DFT results

At the GGA-PBEsol level, Pt6GeSi2 (P-6, hexagonal) (under uniaxial strain of +1% in the [0001] direction) shows a V/N of 14.7 Å3/atom.

According to LDA, ZnAl2SiO6 (I4/m) has a crystal density of 4.154 g/cm3, an average nearest-neighbor distance ⟨dNN⟩ of 1.769 Å, an a-axis lattice constant of 5.486 Å, a c-axis length of 6.466 Å and a mean bond length between the Al site and its 4 nearest neighbours of 1.980 Å.